Simulation summary

Calculations on tetragonal AlZn3Pd4 in No. 139 with PET-OMat-S (machine-learned potential) (remark: without LO-TO splitting) yield a top optical phonon of 259 cm⁻¹.